{"compound": "hexagonal Be", "space_group": "P6_3/mmc, #194", "method": "DFT-PBEsol", "DOS within ~0.2 eV of E_F [states/eV per atom]": 0.059, "orientationally averaged unscreened plasma frequency [eV]": 5.679, "ab-plane unscreened plasma frequency [eV]": 6.086, "unscreened plasma frequency along c [eV]": 4.762, "product of resistivity and electron mean free path, averaged over directions [10⁻¹⁶ Ω m²]": 19.31, "in-plane ρλ product [10⁻¹⁶ Ω m²]": 17.19}